Q: What does r2SCAN+rVV10 give for B2TeO6 (R-3, rhombohedral)?
A: The formation enthalpy is -1.84 eV atom⁻¹.

Q: What does r2SCAN meta-GGA give for BaCaP (Pnma)?
A: The formation enthalpy is -0.99 eV atom⁻¹.

Q: What does r2SCAN meta-GGA give for ThAu2Al2 (P4/nmm, tetragonal)?
A: The formation enthalpy is -0.77 eV atom⁻¹.

Q: What does r2SCAN+rVV10 give for potassium calcium triiodide (Pnma, orthorhombic)?
A: The formation enthalpy is -1.79 eV atom⁻¹.